{"formula": "thallium bismuth plutonium selenide Tl2BiPuSe4", "sg": "#10", "xc": "r²SCAN+rVV10 shifted to the HSE06 gap", "calculated absorption edge offset above E_g [eV]": 0.42, "direct absorption onset at α = 10 μm⁻¹ [eV]": 2.18, "589 nm absorption coefficient due to k-conserving transitions [per μm]": 6.9, "ideal solar conversion efficiency of a 0.5 micron thick PV cell without phonon-assisted absorption [%]": 22.7}
{"formula": "C15 LuFe2", "sg": "Fd-3m", "xc": "r2SCAN meta-GGA", "unscreened Drude plasma energy [eV]": 3.74, "first (lowest) plasmon energy [eV]": 15.83, "quasi-static Q_LSPR (−ε_1/ε_2) at 633 nm": 0.07, "solar-weighted absorptance of an optically thick sample [%]": 42, "T_vis of a 10 nm film [%]": 20, "mean interband ε″ (800–2500 nm)": 30}
{"formula": "Mg10Ag3Ga3 intermetallic", "sg": "#189", "xc": "r2SCAN meta-GGA", "average net Bader charge per Mg atom [e]": 1.47, "average net Bader charge per Ag atom [e]": -2.46, "average net Bader charge per Ga atom [e]": -2.44}
{"formula": "silver tantalum fluoride Ag2TaF8", "sg": "#12", "xc": "r²SCAN+rVV10", "volume dependence of the magnetic moment, ∂ln m/∂ln V": 0.15, "bulk modulus (K) [GPa]": 41.4}
{"formula": "FeAl (iron monoaluminide)", "sg": "#166", "xc": "r2SCAN meta-GGA", "magnetization M [μ_B/atom]": 1.15}
{"formula": "FePdPtCu intermetallic", "sg": "#119", "xc": "r2SCAN meta-GGA", "modulus of elasticity in shear [GPa]": 75.8, "tensile modulus [GPa]": 202, "Poisson ratio": 0.33, "density ρ [g/cm3]": 12.9, "bulk modulus (K) [GPa]": 201, "A_U": 1.3}
{"formula": "Zr2SeS2", "sg": "C2/m", "xc": "r2SCAN meta-GGA", "ħω_p [eV]": 3.59, "RMS Fermi velocity [×10⁵ m/s]": 4.72, "ρ·λ [×10⁻¹⁶ Ω m²]": 19.2, "lowest plasma frequency ω_p [eV]": 2.93, "largest principal plasma frequency [eV]": 4.01, "product of resistivity and electron mean free path along the most favourable axis [×10⁻¹⁶ Ω m²]": 15.8}
{"formula": "La5Mg3 intermetallic", "sg": "#65", "xc": "r2SCAN meta-GGA", "average volume per atom [Å^3/atom]": 33.3}
{"formula": "VTe4O12", "sg": "#1", "xc": "r2SCAN meta-GGA", "AFM ordering temperature (T_N) [K]": 2.0, "mean-field estimate of the ordering temperature [K]": 4.9, "T_CW [K]": -0.86, "magnon bandwidth [meV]": 3.6, "maximum magnon velocity [km s⁻¹]": 1.8}
{"formula": "FePd6Ga intermetallic", "sg": "#123", "xc": "r2SCAN meta-GGA", "mean interband ε″ (800–2500 nm)": 47}
{"formula": "Ta2PtTe6", "sg": "C2/m", "xc": "r²SCAN+rVV10", "mean interband ε″ (800–2500 nm)": 17}
{"formula": "SrLaAgSe3", "sg": "Cmcm", "xc": "r²SCAN+rVV10", "c-axis hole mass m_h,c [m0]": 0.84, "effective mass of holes in the a direction [m0]": 1.1, "b-axis hole effective mass [m0]": 1.7}